Na2PtO2 (Immm), holes by r2SCAN with spin–orbit coupling → thermoelectric power at 600 K and a carrier density of 1e+18 cm⁻³ 850 uV/K, thermoelectric power at 600 K and a carrier density of 1e+19 cm⁻³ 652 uV/K, thermoelectric power at 600 K and a carrier density of 1e+20 cm⁻³ 453 uV/K, thermoelectric power at 600 K and a carrier density of 1e+21 cm⁻³ 256 uV/K
monoclinic InV3O9 (C2/c, #15), hole carriers by r2SCAN with spin–orbit coupling (remark: The holes are so heavy that they may hop rather than move in bands, which the calculation assumes) → thermoelectric power at 300 K and a carrier density of 1e+18 cm⁻³ 740 uV/K, thermoelectric power at 300 K and a carrier density of 1e+19 cm⁻³ 542 uV/K, thermoelectric power at 300 K and a carrier density of 1e+20 cm⁻³ 343 uV/K, thermoelectric power at 300 K and a carrier density of 1e+21 cm⁻³ 143 uV/K
tetragonal Sn3Ge (P-4m2, #115) by r2SCAN (remark: without LO-TO splitting) → top zone-centre optical mode 214 cm^-1
triclinic AgCN4H4 (P-1, #2), electron carriers by r2SCAN with spin–orbit coupling → thermoelectric power at 600 K and a carrier density of 1e+18 cm⁻³ -702 uV/K, thermoelectric power at 600 K and a carrier density of 1e+19 cm⁻³ -504 uV/K, thermoelectric power at 600 K and a carrier density of 1e+20 cm⁻³ -310 uV/K, thermoelectric power at 600 K and a carrier density of 1e+21 cm⁻³ -140 uV/K
kieserite-type CoSeO4·H2O by r2SCAN+U and HSE06 → position of the strongest infrared absorption band 3327 cm^-1, IR intensity of the most intense mode 2622 km/mol, IR intensity summed over all modes 6847 km/mol, ωLO,max 3395 cm^-1
monoclinic SrCaTi2Ge2O10 (P21, #4), 600 K by r2SCAN → percentage ratio of third-order to harmonic forces under classical thermal sampling 22, percentage contribution of four-phonon processes to the scattering of heat-carrying phonons 14, off-diagonal contribution to lattice thermal conductivity in percent 48
ScCrO3 (Pnma), at 300 K by r2SCAN+U → lattice thermal conductivity κL in the a direction 6.7 W/m-K, lattice contribution to the b-axis thermal conductivity 5.7 W/m-K, lattice thermal conductivity along the c axis 5.4 W/m-K
CoB4O7 (Cmcm) by r2SCAN+U and HSE06 → position of the strongest infrared absorption band 873 cm^-1, IR intensity of the most intense mode 2037 km/mol, IR intensity summed over all modes 12022 km/mol, ωLO,max 1347 cm^-1
Ag2TiI6O18 (R-3) by r2SCAN → root-mean-square displacement of Ag along one axis at 0 K 0.058 Å, root-mean-square displacement of Ti along one axis at 0 K 0.044 Å, root-mean-square displacement of I along one axis at 0 K 0.037 Å, root-mean-square displacement of O along one axis at 0 K 0.065 Å
cubic InAl3Sb4 (P-43m, #215) by r2SCAN+rVV10 → root-mean-square displacement of In along one axis at 298 K 0.112 Å, root-mean-square displacement of Al along one axis at 298 K 0.107 Å, root-mean-square displacement of Sb along one axis at 298 K 0.101 Å
hexagonal La3MnGaSe7 (P63, #173) by r2SCAN+rVV10 → formation energy -1.81 eV/atom
La2Cu2O5 (Pbam) by PBEsol+U (remark: without LO-TO splitting) → top zone-centre optical mode 602 cm^-1
orthorhombic CaCu2O4 (Pmna, #53), 600 K by r2SCAN → intragranular κ_lat along the a axis (grain size 100 nm) 5.2 W/m-K, grain-interior phonon thermal conductivity parallel to b at 100 nm grain size 1.7 W/m-K, intragrain lattice thermal conductivity along c for a grain size of 100 nm 3.9 W/m-K
orthorhombic Ag2GeTe3 (Cmc21, #36) by r2SCAN+rVV10 → root-mean-square displacement of Ag along one axis at 298 K 0.202 Å, root-mean-square displacement of Ge along one axis at 298 K 0.125 Å, root-mean-square displacement of Te along one axis at 298 K 0.151 Å
δ-magnesium borohydride by HSE06 → electronic contribution to the dielectric constant 2.59, refractive index n 1.61, double refraction 0.014, sub-bandgap reflectance 0.054, optical polarizability 7.77 Å³ per formula unit
rhombohedral Co3Sb4O6F6 (R3, #146) by r2SCAN+U and HSE06 → ωLO,max 769 cm^-1